Relaxed structures from a DFT study of a free-standing (110) film of 4 cation layers cut from α-PbO2-type (Pbcn) TiO2; indexed on a 4.5 × 5.5 × 4.9 Å cell, with 2 HF taken up on each face per 35 Å² cell

They can include metastable forms, forms that only their symmetry keeps from distorting, and reference structures, such as a clean host or a free molecule. Many lattices were held, and may come from another functional. Learned potentials proposed many of the starting structures, and made any amorphous part.

A film (4 F, 4 H, 32 O and 16 Ti atoms), relaxed in r2SCAN+rVV10:
56
Lattice="4.885 0 0 0 7.1264 0 0 0 29" pbc="T T F"
F 2.916 1.033 7.005
F 4.428 4.596 7.005
H 0.949 0.288 7.363
H 1.508 3.852 7.363
O 2.083 3.544 8.078
O 0.375 7.107 8.079
Ti 3.656 0.946 8.629
Ti 3.687 4.509 8.629
O 4.517 2.571 8.825
O 2.826 6.134 8.825
O 2.063 1.321 9.655
O 0.394 4.885 9.656
Ti 1.227 2.981 9.869
Ti 1.231 6.545 9.869
O 4.494 0.323 10.456
O 2.849 3.886 10.456
O 0.396 2.884 11.537
O 2.062 6.447 11.537
Ti 3.674 0.233 12.131
Ti 3.669 3.796 12.131
O 2.844 1.89 12.358
O 4.5 5.453 12.358
O 0.403 0.645 13.139
O 2.055 4.208 13.139
Ti 1.23 2.305 13.366
Ti 1.229 5.869 13.366
O 4.497 3.213 13.963
O 2.847 6.776 13.963
O 2.055 2.209 15.036
O 0.405 5.771 15.036
Ti 3.672 3.116 15.633
Ti 3.672 6.679 15.632
O 4.498 1.213 15.859
O 2.847 4.776 15.859
O 0.402 3.532 16.641
O 2.058 7.095 16.64
Ti 1.227 1.626 16.867
Ti 1.233 5.189 16.868
O 2.84 2.537 17.461
O 4.506 6.101 17.462
O 0.408 1.535 18.543
O 2.053 5.099 18.543
Ti 3.672 2.44 19.13
Ti 3.675 6.003 19.13
O 2.838 0.537 19.343
O 4.508 4.1 19.344
O 2.076 2.85 20.174
O 0.385 6.413 20.175
Ti 1.246 0.912 20.37
Ti 1.215 4.475 20.37
O 4.527 1.878 20.921
O 2.82 5.441 20.92
H 3.951 1.568 21.634
H 3.393 5.135 21.637
F 1.99 0.825 21.993
F 0.479 4.388 21.995

A film (4 F, 4 H, 32 O and 16 Ti atoms), relaxed in r2SCAN+rVV10:
56
Lattice="4.885 0 0 0 7.1264 0 0 0 29.4" pbc="T T F"
F 2.896 1.034 6.995
F 4.412 4.596 6.995
H 0.934 0.289 7.349
H 1.494 3.851 7.35
O 2.068 3.545 8.067
O 0.36 7.109 8.065
Ti 3.64 0.947 8.617
Ti 3.672 4.51 8.618
O 4.502 2.572 8.813
O 2.811 6.136 8.812
O 2.049 1.323 9.644
O 0.379 4.886 9.644
Ti 1.212 2.982 9.857
Ti 1.216 6.546 9.855
O 4.479 0.324 10.442
O 2.835 3.887 10.443
O 0.381 2.884 11.525
O 2.047 6.448 11.523
Ti 3.659 0.234 12.116
Ti 3.654 3.794 12.118
O 2.829 1.891 12.345
O 4.484 5.453 12.344
O 0.388 0.645 13.125
O 2.04 4.208 13.126
Ti 1.211 5.868 13.349
Ti 1.216 2.305 13.357
O 2.831 6.777 13.946
O 4.484 3.212 13.952
O 2.045 2.207 15.022
O 0.391 5.77 15.021
Ti 3.663 3.103 15.623
Ti 3.658 6.682 15.609
O 4.487 1.21 15.841
O 2.838 4.772 15.841
O 0.392 3.527 16.632
O 2.049 7.091 16.626
Ti 1.238 5.18 16.844
Ti 1.213 1.622 16.869
O 4.491 6.103 17.448
O 2.829 2.526 17.454
O 0.384 1.502 18.524
O 2.05 5.095 18.512
Ti 3.651 2.417 19.134
Ti 3.683 5.998 19.09
O 4.474 4.094 19.339
O 2.844 0.522 19.373
O 2.062 2.845 20.159
O 0.374 6.385 20.161
Ti 1.187 4.478 20.349
Ti 1.23 0.91 20.389
O 4.522 1.866 20.926
F 2.793 5.421 20.888
H 4.597 2.549 21.62
F 1.852 0.753 22.029
O 0.463 4.258 22.004
H 4.74 4.889 22.405

A film (4 F, 4 H, 32 O and 16 Ti atoms), relaxed in r2SCAN+rVV10:
56
Lattice="4.885 0 0 0 7.1264 0 0 0 29.4" pbc="T T F"
H 2.672 2.075 6.997
O 2.85 1.196 7.356
F 4.21 4.598 7.364
H 0.969 0.313 7.773
O 0.365 0.009 8.472
F 2.077 3.588 8.518
Ti 3.633 0.96 8.969
Ti 3.7 4.542 9.052
O 4.495 2.607 9.234
O 2.828 6.189 9.232
O 0.394 4.915 10.023
O 2.041 1.366 10.057
Ti 1.189 3.003 10.296
Ti 1.228 6.609 10.275
O 4.502 0.354 10.883
O 2.823 3.935 10.871
O 0.384 2.912 11.944
O 2.052 6.482 11.943
Ti 3.668 0.264 12.532
Ti 3.637 3.832 12.541
O 2.832 1.924 12.768
O 4.489 5.48 12.767
O 0.394 0.674 13.555
O 2.04 4.239 13.552
Ti 1.22 2.334 13.785
Ti 1.214 5.907 13.777
O 4.487 3.241 14.374
O 2.836 6.803 14.375
O 2.046 2.234 15.448
O 0.395 5.798 15.446
Ti 3.667 3.142 16.044
Ti 3.661 6.705 16.042
O 4.489 1.239 16.271
O 2.838 4.802 16.271
O 0.393 3.557 17.052
O 2.048 7.12 17.052
Ti 1.218 1.65 17.28
Ti 1.224 5.215 17.279
O 2.83 2.563 17.873
O 4.497 6.126 17.873
O 0.398 1.561 18.955
O 2.043 5.124 18.954
Ti 3.661 2.465 19.541
Ti 3.665 6.028 19.54
O 2.828 0.562 19.753
O 4.498 4.125 19.754
O 2.066 2.875 20.585
O 0.375 6.438 20.585
Ti 1.236 0.937 20.781
Ti 1.205 4.501 20.78
O 4.517 1.903 21.332
O 2.809 5.466 21.331
H 3.941 1.593 22.046
H 3.384 5.158 22.046
F 1.981 0.851 22.402
F 0.463 4.414 22.403
